ZrNi2Si2 (I4/mmm) was studied in HSE12, where its calculated energy band gap equals 0.00 eV.